First-principles data

RPBE predicts that rock-salt sodium chloride in Fm3̄m has a lattice constant a of 5.841 Å. In the lab, it shows a = 5.63 Å (X-ray diffraction). r²SCAN-L predicts that alpha-iron tetraphosphide in P2₁/c has a lattice constant a of 4.637 Å, a lattice constant b of 13.700 Å, a lattice constant c of 7.021 Å and a cell angle β of 101.53 degrees.